Computed values

PBE gives SnGe3Si2N8 in No. 44 (-1% isotropic strain within the (001) plane) an electron effective mass of 0.26 electron masses.

r2SCAN gives CrMnAs2 in No. 164 a calculated band gap of 0.00 eV.